compound & symmetry & system & theory & remark & isotropic ²⁹Si hyperfine parameter A$_{iso}$ [MHz] & anisotropic ²⁹Si hyperfine constant b (A∥ = a + 2b) [MHz] \\
\hline
zinc-blende SiGe & F-43m & Nb on Si's site, an ordered alloy, charge 0, spin 1/2, about D2d symmetry, nucleus: Si with 4 Ge at 2.39 to 2.40 Å, 3.97 Å from the atom with the most spin, mean of 8 alike & PBEsol on HSE06 geometries & the isotropic part lacks core polarization & -35.3 & -1.10 \\
alpha-quartz SiO$_{2}$ & - & ($\mathrm{Al_{Si}}$ + $\mathrm{K_{i}}$) complex, charge +1, spin 1/2, about C1 symmetry, nucleus: Si with 4 O at 1.59 to 1.67 Å, 1.67 Å from the atom with the most spin & r2SCAN on HSE06 geometries & HSE06, which gave the structure, may spread the hole too far; the isotropic part lacks core polarization & 21.9 & -0.59 \\
diamond cubic Si & Fd-3m & In on Si's site next to interstitial Cr, charge 0, spin 5/2, about C3v symmetry, nucleus: Si with 4 Si at 2.32 to 2.36 Å, 4.82 Å from the atom with the most spin, mean of 3 alike & PBEsol on HSE06 geometries & the isotropic part lacks core polarization & -6.95 & -0.60 \\
4H-SiC & P63mc & S on C's site next to Ti on Si's site, 4H polytype, charge +1, spin 1/2, on the quasi-cubic site of C and the quasi-cubic site of Si, about Cs symmetry, nucleus: Si with 4 C at 1.84 to 1.94 Å, 2.7 Å from the atom with the most spin, mean of 2 alike & HSE06 hybrid DFT & not fully relaxed; the isotropic part lacks core polarization & -22.0 & -0.95 \\
hexagonal GeO$_{2}$ & - & ($\mathrm{F_{O}}$ + $\mathrm{Si_{Ge}}$) complex, charge 0, spin 1/2, about C1 symmetry, nucleus: Si with 1 F at 1.60 Å and 3 O at 1.60 to 1.62 Å, part of the defect, 3.58 Å from the atom with the most spin & HSE06 hybrid DFT & this charge is never the stable one; the isotropic part lacks core polarization & -3.14 & -0.43 \\
Si$_{2}$N$_{2}$O & Cmc2$_{1}$, No. 36 & ($\mathrm{B_{Si}}$ + $\mathrm{O_{N}}$) complex, charge -1, spin 1/2, about C1 symmetry, nucleus: Si with 1 O at 1.65 Å and 3 N at 1.69 to 1.75 Å, 3.07 Å from the atom with the most spin & DD-PBE0 on HSE06 geometries & this charge is never the stable one; the isotropic part lacks core polarization & -174 & -6.56 \\
zircon-type ZrSiO$_{4}$ & - & ($\mathrm{N_{O}}$ + $\mathrm{P_{Si}}$) complex, charge -1, spin 1/2, about C1 symmetry, nucleus: Si with 4 O at 1.61 to 1.63 Å, 3.68 Å from the atom with the most spin & HSE06 hybrid DFT & this charge is never the stable one; the isotropic part lacks core polarization & -0.08 & -0.59 \\
ferroelectric orthorhombic HfO$_{2}$ & - & ($\mathrm{F_{O}}$ + $\mathrm{Si_{Hf}}$) complex, charge 0, spin 1/2, on the O site with 3 Hf at a mean 2.10 Å, about C1 symmetry, nucleus: Si with 3 O at 1.69 to 1.72 Å, part of the defect and with the most spin & r2SCAN on HSE06 geometries & this charge is never the stable one; the electron may be partly the host's own; the isotropic part lacks core polarization & -1692 & -57.4 \\
HfSiO4 & I41/amd & P on Si's site next to Y on Hf's site, charge -1, spin 1/2, about C1 symmetry, nucleus: Si with 4 O at 1.62 to 1.63 Å, 5.47 Å from the atom with the most spin & HSE06 hybrid DFT & this charge is never the stable one; the isotropic part lacks core polarization & -1.88 & -0.23 \\
beta-Si$_{3}$N$_{4}$ & P6$_{3}$/m, No. 176 & point defect $\mathrm{Bi_{Si}}$, charge 0, spin 1/2, about Cs symmetry, nucleus: Si with 4 N at 1.69 to 1.76 Å, 3.97 Å from the atom with the most spin & DD-PBE0 on HSE06 geometries & this charge is never the stable one; the isotropic part lacks core polarization & 5.19 & -0.88 \\
monoclinic Ga$_{2}$O$_{3}$ & - & ($\mathrm{Mg_{Ga}}$ + $\mathrm{Si_{Ga}}$) complex, charge +1, spin 1/2, on the Ga site with 4 O at a mean 1.84 Å and the Ga site with 6 O at a mean 2.00 Å, about C1 symmetry, nucleus: Si with 4 O at 1.64 to 1.66 Å, part of the defect, 4.48 Å from the atom with the most spin & PBEsol on HSE06 geometries & the isotropic part lacks core polarization & 0.22 & -0.14 \\